Computed values

initially bare Ru(0001), then modified (added Cl: 4.0 per nm²), recoil ejection of RuCl from the surface, kick along the outward normal to the group fragment of 1 Ru and 1 Cl as a whole with ligands that it shared with its neighbours, which has 9 Ru-Ru and 2 Cl-Ru bonds to the surface and whose Ru lies 1.95 Å below the highest atom, 0.76 nm² cell at 0 K / r2SCAN / average Ru-Ru bond length to the surface before the kick 2.66 Å / ⟨d(Cl-Ru)⟩ to the surface before the kick 2.48 Å / intra-group Ru-Cl bond length in the unkicked structure 2.50 Å / group Bader charge q_Bader before recoil -0.37 e / net Bader charge of the kicked ruthenium atom prior to recoil 0.09 e / average net atomic charge (Bader) per Ru atom bonded to it before the recoil is applied 0.06 e